{"compound": "(101) face of alpha-cristobalite SiO₂ carrying 4.9 hydroxyls per square nanometre as single silanols", "system": "O atom (bonded to C and Ga; accepting 2 H bonds from O) of intact adsorbed GaMe2(OiPr), coverage = 0.61/nm2", "method": "PBEsol ΔSCF on r²SCAN+rVV10 geometries", "remark": "its lab check passed, but had no case like this", "EB(O 1s) (adsorbate-free surface E_vac = 0, calibrated to one experimental line) [eV]": 536.96, "O 1s relative binding energy (substrate line set to zero) [eV]": -0.98}
{"compound": "OH-terminated m-HfO₂(001) (7.6 bridging OH nm⁻²)", "system": "surface O atom (bonded to H, O and Hf; accepting an H bond from O; 0.8 Å above the adsorbate-free surface's top heavy atom) beside reacted XeF2 (split into Xe (with no bond to the surface) and 2 × F (on Hf)), coverage = 0.95/nm2", "method": "r²SCAN ΔSCF on r²SCAN+rVV10 geometries", "remark": "its lab check passed, but had no case like this; other products may be lower; less sure, as electrons probably drifted into a level that the hole pulls down", "EB(O 1s) (adsorbate-free surface E_vac = 0, calibrated to one experimental line) [eV]": 539.79, "O 1s relative binding energy (substrate line set to zero) [eV]": 4.49, "O 1s XPS shift due to final-state effects, measured from the substrate's own peak [eV]": 0.57}
{"compound": "surface-hydroxylated anatase TiO₂(001) (4.7 OH_t/nm²)", "system": "surface O atom (bonded to 2 Ti; 1.5 Å below the adsorbate-free surface's top heavy atom) beside intact adsorbed TiCl4, coverage = 0.78/nm2", "method": "r²SCAN ΔSCF on r²SCAN+rVV10 geometries", "remark": "its lab check passed, but had no case like this; the real surface's full reconstruction is left out; a bond of the surface opens", "EB(O 1s) (adsorbate-free surface E_vac = 0, calibrated to one experimental line) [eV]": 535.36, "O 1s relative binding energy (substrate line set to zero) [eV]": -0.29, "initial-state contribution to the substrate-referenced oxygen 1s binding-energy shift [eV]": -0.33, "O 1s XPS shift due to final-state effects, measured from the substrate's own peak [eV]": 0.04}